Sc3Cu2Ag3 (space group P-62m) | r²SCAN | mean Bader basin volume V_Bader of Sc: 11.4 Å^3 | mean Bader basin volume V_Bader of Cu: 19.4 Å^3 | mean Bader basin volume V_Bader of Ag: 23.6 Å^3
Ir₃ZnGa₂ (space group No. 123) | r²SCAN | mean Bader basin volume V_Bader of Ir: 17.8 Å^3 | mean Bader basin volume V_Bader of Zn: 9.6 Å^3 | mean Bader basin volume V_Bader of Ga: 9.5 Å^3
ScRuGa₂ (space group No. 11) | r²SCAN | mean Bader basin volume V_Bader of Sc: 11.2 Å^3 | mean Bader basin volume V_Bader of Ru: 20.9 Å^3 | mean Bader basin volume V_Bader of Ga: 16.7 Å^3
Rh₆Be₅As (space group No. 65) | r²SCAN | mean Bader basin volume V_Bader of Rh: 18.5 Å^3 | mean Bader basin volume V_Bader of Be: 2.2 Å^3 | mean Bader basin volume V_Bader of As: 12.1 Å^3
Na₂NiPtO₄ (space group No. 10) | r²SCAN+U | mean Bader basin volume V_Bader of Na: 7.5 Å^3 | mean Bader basin volume V_Bader of Ni: 9.2 Å^3 | mean Bader basin volume V_Bader of Pt: 12.9 Å^3 | mean Bader basin volume V_Bader of O: 12.2 Å^3
Y2WO3(SeO3)3 (space group P-1) | r²SCAN | mean Bader basin volume V_Bader of Y: 12.2 Å^3 | mean Bader basin volume V_Bader of W: 9.3 Å^3 | mean Bader basin volume V_Bader of Se: 13.2 Å^3 | mean Bader basin volume V_Bader of O: 13.6 Å^3
silver metavanadate (AgVO₃) (space group No. 148) | r²SCAN | mean Bader basin volume V_Bader of Ag: 16.3 Å^3 | mean Bader basin volume V_Bader of V: 6.5 Å^3 | mean Bader basin volume V_Bader of O: 12.2 Å^3
La3MgN (space group Pm-3m) | r²SCAN+rVV10 | mean Bader basin volume V_Bader of La: 29.1 Å^3 | mean Bader basin volume V_Bader of Mg: 34.6 Å^3 | mean Bader basin volume V_Bader of N: 15.5 Å^3
CsAs3O8 (space group C2/c) | r²SCAN | mean Bader basin volume V_Bader of Cs: 37.4 Å^3 | mean Bader basin volume V_Bader of As: 6.5 Å^3 | mean Bader basin volume V_Bader of O: 14.5 Å^3
Ca2CoGa6 (space group P-3m1) | r²SCAN | mean Bader basin volume V_Bader of Ca: 13.5 Å^3 | mean Bader basin volume V_Bader of Co: 16.4 Å^3 | mean Bader basin volume V_Bader of Ga: 20.1 Å^3
Cs₂Li₂PaTe₄ (space group No. 12) | r²SCAN+rVV10 | mean Bader basin volume V_Bader of Cs: 40.1 Å^3 | mean Bader basin volume V_Bader of Li: 4.0 Å^3 | mean Bader basin volume V_Bader of Pa: 23.7 Å^3 | mean Bader basin volume V_Bader of Te: 52.0 Å^3
Y4ScIn5 (space group P4/mmm) | r²SCAN | mean Bader basin volume V_Bader of Y: 18.6 Å^3 | mean Bader basin volume V_Bader of Sc: 13.7 Å^3 | mean Bader basin volume V_Bader of In: 33.6 Å^3